First-principles data

Q: What does r²SCAN+rVV10//rev-vdW-DF2 give for the reaction CoCl2* + SiCl3* → CoCl* + SiCl4* on the Co/Si-terminated CoSi2(110) surface (remark: the same calculation in rev-vdW-DF2 missed its lab check; the saddle is only one stage's, and another may be higher; a much lower path may exist; DFT didn't follow the whole path)?
A: The ETS − EIS, with the reactants adsorbed separately as the initial state is 2.27 eV.

Task: estimate the r²SCAN+rVV10 result for wurtzite GaN co-doped with Mg (16.7% of cation sites) and Sn (16.7% of cation sites) (stress-free, one quasi-random Ga32Mg8Sn8N48 cell, uniform polarization reversal through the layered hexagonal structure) (remark: not checked against measurements).
Answer: energy barrier to polarisation reversal, ΔEb 344.1 meV per formula unit, ΔE between final and initial polarization states, E_final − E_initial, with dopants kept on their original sites -1.3 meV per formula unit and Ps = ΔP/2 along the c axis 126.2 μC/cm2